First-principles data

Si dangling bond (backed by three Si) with P in place of the Si near the interface of SiO2 on Si0.75Ge0.25(001) strained to Si, in the Si$_{0.75}$Ge$_{0.25}$, 0.8 Å away from interface 2 by r2SCAN (remark: one site in one model; shallow levels aren't counted) => charge state with the lowest formation energy at every Fermi level in the Si$_{0.75}$Ge$_{0.25}$ gap 0.00 e